Calculated properties

crystal; space group; method; result
BeZnSi2P4; I-4; r²SCAN; "density 2.97 g/cm³; energy above competing phases 10 meV/atom; cohesive energy 3.94 eV/atom"
TcCd8Zn7Si16P32; C2; r²SCAN; magnetic moment 0.00 μB/atom